Computed values

[r²SCAN] V4Mg3Li5RbSi16O48 (space group P-1): V/N = 12.6 Å3/atom